DFT results

* molybdenum [Im-3m], (100) cleavage with H occupying interstitial sites on the fracture plane, H on the relaxed fracture surface, cleaved across a 1.58 Å interplanar gap, 20.14 H atoms/nm² in the plane (2 per primitive planar cell), neutral supercell: r2SCAN meta-GGA (remark: r2SCAN probably overstates the clean faces' magnetism) net Bader charge of hydrogen -0.46 e, minimum H-Mo distance 1.889 angstrom, z(H) − z(topmost host atom) 1.04 angstrom
* iridium monosilicide [Pnma], hydrogen interstitial, minimum-energy hydrogen site excluding zero-point vibrations, neighbors: 2 Ir, 2 Si: r2SCAN meta-GGA net Bader charge of hydrogen -0.14 e, hydrogen atomic volume V from Bader partitioning 3.0 Å^3
* aluminum nitride [P63mc], (10-10) cleavage with H occupying interstitial sites on the fracture plane, wurtzite (B4), planar density of H: 1.62 at./nm² (1 per 4 planar primitive cells), electrically neutral cell, cut through the 1.79 Å interlayer gap, termination: Al and N on both sides, H in the crystal, pre-cleavage: r2SCAN meta-GGA net Bader charge of hydrogen -0.27 e, minimum H-Al distance 1.943 angstrom, local magnetic moment on H 0.30 μ_B, dilation normal to the plane of the sheet 0.02 angstrom
* an O vacancy holding one H in amorphous InGaZnO4 of low density (4.75 g/cm³), charge 0, with H bonded to Ga at 1.60 Å, In at 2.33 Å, and 2.74 Å from the nearest O: r2SCAN meta-GGA (remark: a learned potential made the glass) Bader charge of the hydrogen atom -0.44 e
* niobium [Im-3m], interstitial hydrogen at a coherent (112) twin boundary, after a lateral shift from the ideal structure: r2SCAN meta-GGA Bader charge of H at the lowest-energy site in the fault -0.69 e, distance between hydrogen and its closest atom at the energetically most favorable site in the fault 1.915 angstrom, Q_Bader(H), far from the fault -0.70 e, distance between H and its closest neighboring atom, far from the fault 1.909 angstrom, defect relaxation volume away from the fault, in the bulk-like region 3.1 Å^3
* an O vacancy holding one H in amorphous In-Ga-Zn oxide (In:Ga:Zn = 1:4:1), charge 0, with H bonded to Ga at 1.54 Å, and 2.52 Å from the nearest O: r2SCAN meta-GGA (remark: a learned potential made the glass) Bader charge of the hydrogen atom -0.41 e
* ruthenium aluminide [Pm-3m], hydrogen interstitial, most stable position, H coordination: 2 Ru + 2 Al: r2SCAN meta-GGA net Bader charge of hydrogen -0.52 e, hydrogen atomic volume V from Bader partitioning 3.7 Å^3
* single H atom inserted into amorphous Ti42Si8N50, in one cell, at the highest saddle of the easiest endless path, with nearby atoms N 1.24, Ti 1.89, Ti 1.91, Ti 1.95 Å away: r2SCAN meta-GGA (remark: a learned potential made the glass) QTAIM charge on H -0.14 e, approximate partial molar volume of hydrogen (per atom) 5.5 Å^3, largest shift in a host atom's position (one titanium atom) 0.30 angstrom
* an O vacancy holding one H in amorphous In-Ga oxide (In:Ga = 1:5), charge 0, with H bonded to Ga at 1.58 Å, In at 2.10 Å, and 2.61 Å from the nearest O: r2SCAN meta-GGA (remark: a learned potential made the glass) Bader charge of the hydrogen atom -0.43 e
* tantalum hemicarbide [P-3m1], migration of the hydrogen interstitial, highest-energy TS for 3D migration, H neighbors: 1 C: r2SCAN meta-GGA net Bader charge of hydrogen -0.24 e, hydrogen atomic volume V from Bader partitioning 2.5 Å^3
* indium antimonide [F-43m], H interstitial at the (111) intrinsic stacking fault, in the q = +1 charge state: r2SCAN meta-GGA Bader charge of H at the lowest-energy site in the fault -0.38 e, distance between hydrogen and its closest atom at the energetically most favorable site in the fault 1.75 angstrom, Q_Bader(H), far from the fault -0.38 e, distance between H and its closest neighboring atom, far from the fault 1.748 angstrom
* an O vacancy holding one H in amorphous In-Ga-Zn oxide (In:Ga:Zn = 5:1:3), charge 0, with H bonded to Ga at 1.68 Å, In at 2.13 Å, and 2.74 Å from the nearest O: r2SCAN meta-GGA (remark: a learned potential made the glass) Bader charge of the hydrogen atom -0.49 e